Computed values

We ran DFT-r2SCAN on tetragonal MnPt6Ge (manganese platinum germanide) [P4/mmm, No. 123] and found that its modulus of rigidity is 72.9 GPa, its Young's modulus E is 197 GPa, its Poisson's ratio is 0.35, its volumetric mass density is 17.8 g/cm3, its incompressibility K is 226 GPa and its universal anisotropy index (5G_V/GR + KV/KR − 6) is 0.24.
We ran DFT-r2SCAN on tetragonal ThAu2Al2 intermetallic [P4/nmm, No. 129] and found that its modulus of rigidity is 54.9 GPa, its Young's modulus E is 144 GPa, its Poisson's ratio is 0.31, its volumetric mass density is 11.2 g/cm3, its incompressibility K is 126 GPa and its universal anisotropy index (5G_V/GR + KV/KR − 6) is 0.34.
When cubic Ni2ZrSn intermetallic [Fm-3m, No. 225] is calculated with DFT-r2SCAN, the modulus of rigidity is 54.1 GPa, the Young's modulus E is 146 GPa, the Poisson's ratio is 0.35, the volumetric mass density is 8.85 g/cm3, the incompressibility K is 162 GPa and the universal anisotropy index (5G_V/GR + KV/KR − 6) is 0.95. In experiments on it, the density is 8.82 g/cm³ (MnCu2Al type (Heusler), X-ray density, X-ray powder diffraction).
We ran DFT-r2SCAN on hexagonal Mg6In2Ga intermetallic [P-62m, No. 189] and found that its modulus of rigidity is 21.3 GPa, its Young's modulus E is 55.5 GPa, its Poisson's ratio is 0.31, its volumetric mass density is 3.78 g/cm3, its incompressibility K is 46.5 GPa and its universal anisotropy index (5G_V/GR + KV/KR − 6) is 0.39.